WRuN (space group R3m) by PBEsol → volume 11.4 Å³ per atom